First-principles data

A neutral Fe-on-Ti antisite (site 1 of 2) in Ti3FeS6 in P-31c (40-atom cell, from the pure elements) was studied in DFT-PBEsol, where its formation energy E_f equals 2.13 eV.

The Hf_{Ti} defect (next to 1 Ru) in monoclinic Ti₄TaRu in C2/m, #12 (site fraction 1/24) was studied in DFT (r2SCAN), where its DOS near E_F (about ±0.4 eV) equals 1.067 states/eV per atom.